O at the 77° (9 -5 -4 -3)/(-3 8 -5 -7) asymmetric GB in hcp Ru, lowest arrangement found, 2.17 solute atoms per nm²
functional: r2SCAN + Landauer transport
remark: this method missed its lab check on pure metals' clean boundaries; the solute changed the boundary's structure
solute-induced increase in specific grain boundary resistance: 0.076 fΩ m²
AR: 0.780 fΩ m²
mean electron reflection probability for incidence from the (9 -5 -4 -3) grain: 53.7 %
mean electron reflection probability for incidence from the (-3 8 -5 -7) grain: 57.1 %
area-normalized Landauer conductance: 0.7104 ×10¹⁵ S/m²

(112) symmetric tilt grain boundary about the [1-10] axis in θ-CuAl2, with Si replacing Al, boundary loaded with 1.21 solute atoms per nm²
functional: r2SCAN + Landauer transport
remark: this method missed its lab check on pure metals' clean boundaries; may include another fault beside the boundary; a lower structure may exist; may not be converged
solute-induced increase in specific grain boundary resistance: 0.053 fΩ m²
AR: 0.641 fΩ m²
R̄: 38.9 %
area-normalized Landauer conductance: 0.6073 ×10¹⁵ S/m²

N at the Σ13(431)[-111] symmetric tilt GB in bcc Mo, at interstitial sites, 3.95 atoms nm⁻² of solute
functional: PBEsol + Landauer transport
remark: the same calculation in r2SCAN missed its lab check on pure metals' clean boundaries; may not be converged
solute-induced increase in specific grain boundary resistance: 0.131 fΩ m²
AR: 0.902 fΩ m²
R̄: 52.5 %
area-normalized Landauer conductance: 0.5818 ×10¹⁵ S/m²

Co in the Σ = 5 (210) symmetric tilt boundary of fcc Cu, tilt axis [001], solute in place of Cu, solute density per area 1.17 nm⁻²
functional: r2SCAN + Landauer transport
remark: this method missed its lab check on pure metals' clean boundaries; the solute hardly binds there; the solute's site lies off the boundary plane; the functionals differ widely on the added resistance; what a magnetic solute adds depends strongly on the functional; may not be converged
solute-induced increase in specific grain boundary resistance: 0.019 fΩ m²
AR: 0.161 fΩ m²
R̄: 15.7 %
area-normalized Landauer conductance: 0.9750 ×10¹⁵ S/m²

interstitial B at the Σ3 (112)[1-10] symmetric tilt grain boundary in CsCl-type NiAl, 2.49 solute atoms per nm²
functional: PBEsol + Landauer transport
remark: the same calculation in r2SCAN missed its lab check on pure metals' clean boundaries; may not be converged
solute-induced increase in specific grain boundary resistance: 0.162 fΩ m²
AR: 0.442 fΩ m²
R̄: 31.7 %
area-normalized Landauer conductance: 0.7171 ×10¹⁵ S/m²

C_i at the 52.2° Σ75 (3 -4 0)/(2 -11 10) asymmetric GB in RuAl (CsCl type), site at rank 65 of 125 in descending stability according to a machine-learned interatomic potential, solute atoms per area 0.75 nm⁻²
functional: PBEsol + Landauer transport
remark: the same calculation in r2SCAN missed its lab check on pure metals' clean boundaries
solute-induced increase in specific grain boundary resistance: 0.085 fΩ m²
AR: 1.36 fΩ m²
mean electron reflection probability for incidence from the (3 -4 0) grain: 65.0 %
mean electron reflection probability for incidence from the (2 -11 10) grain: 65.1 %
area-normalized Landauer conductance: 0.4769 ×10¹⁵ S/m²

O at the asymmetric 60° grain boundary (-9 3 4)/(-5 -1 20) in C11b MoSi2, lowest arrangement found, 3.32 solute atoms per nm²
functional: PBEsol + Landauer transport
remark: the same calculation in r2SCAN missed its lab check on pure metals' clean boundaries; the solute changed the boundary's structure; a lower structure may exist; sensitive to the cell, as the crystal has few channels
solute-induced increase in specific grain boundary resistance: 5.6 fΩ m²
AR: 24.0 fΩ m²
mean electron reflection probability for incidence from the (-9 3 4) grain: 75.1 %
mean electron reflection probability for incidence from the (-5 -1 20) grain: 79.5 %
area-normalized Landauer conductance: 0.03216 ×10¹⁵ S/m²

Cl at the asymmetric 61.9° grain boundary (1 -5 5)/(-7 -1 1) (Σ17) in fluorite CoSi2, lowest arrangement found, 3.96 solute atoms per nm²
functional: r2SCAN + Landauer transport
remark: this method missed its lab check on pure metals' clean boundaries; the solute changed the boundary's structure; a lower structure may exist; may not be converged
solute-induced increase in specific grain boundary resistance: -0.42 fΩ m²
AR: 2.55 fΩ m²
mean electron reflection probability for incidence from the (1 -5 5) grain: 67.2 %
mean electron reflection probability for incidence from the (-7 -1 1) grain: 66.8 %
area-normalized Landauer conductance: 0.2626 ×10¹⁵ S/m²

P-doped Σ3 (111)[1-10] coherent twin grain boundary of fcc Rh, solute in place of Rh, solute density per area 3.2 nm⁻²
functional: PBEsol + Landauer transport
remark: the same calculation in r2SCAN missed its lab check on pure metals' clean boundaries; may not be converged
solute-induced increase in specific grain boundary resistance: 0.22 fΩ m²
AR: 0.298 fΩ m²
R̄: 39.6 %
area-normalized Landauer conductance: 1.329 ×10¹⁵ S/m²

H interstitial at the (110) twin boundary of MnP-type NiSi, boundary loaded with 2.94 solute atoms per nm²
functional: LAK + Landauer transport
remark: the same calculation in r2SCAN missed its lab check on pure metals' clean boundaries
solute-induced increase in specific grain boundary resistance: 0.040 fΩ m²
AR: 1.22 fΩ m²
R̄: 42.3 %
area-normalized Landauer conductance: 0.3458 ×10¹⁵ S/m²

Si substituting for Sc at the Σ3 (112)[1-10] symmetric tilt grain boundary in L12 Al3Sc, 0.61 solute atoms per nm²
functional: LAK + Landauer transport
remark: the same calculation in r2SCAN missed its lab check on pure metals' clean boundaries; may not be converged
solute-induced increase in specific grain boundary resistance: 0.040 fΩ m²
AR: 1.81 fΩ m²
R̄: 50.5 %
area-normalized Landauer conductance: 0.2782 ×10¹⁵ S/m²

Mo in the Σ = 5 (210) symmetric tilt boundary of fcc Ir, tilt axis [001], solute in place of Ir, solute density per area 6.05 nm⁻²
functional: PBEsol + Landauer transport
remark: the same calculation in r2SCAN missed its lab check on pure metals' clean boundaries; may not be converged
solute-induced increase in specific grain boundary resistance: 0.49 fΩ m²
AR: 0.938 fΩ m²
R̄: 65.9 %
area-normalized Landauer conductance: 0.7032 ×10¹⁵ S/m²

Co at the Σ = 9 (114)[1-10] symmetric tilt grain boundary in bcc W, solute in place of W, solute density per area 4.69 nm⁻²
functional: PBEsol + Landauer transport
remark: the same calculation in r2SCAN missed its lab check on pure metals' clean boundaries; what a magnetic solute adds depends strongly on the functional; the functionals differ on the solute's moment; may not be converged; its magnetic state is unsure
solute-induced increase in specific grain boundary resistance: 0.39 fΩ m²
AR: 1.61 fΩ m²
R̄: 60.5 %
area-normalized Landauer conductance: 0.3754 ×10¹⁵ S/m²

S substituting for Si at the (113) twin boundary in C54 TiSi2, 1.4 solute atoms per nm², with a the shortest axis and c the longest
functional: LAK + Landauer transport
remark: the same calculation in r2SCAN missed its lab check on pure metals' clean boundaries; may not be converged
solute-induced increase in specific grain boundary resistance: 0.38 fΩ m²
AR: 2.04 fΩ m²
R̄: 55.3 %
area-normalized Landauer conductance: 0.2707 ×10¹⁵ S/m²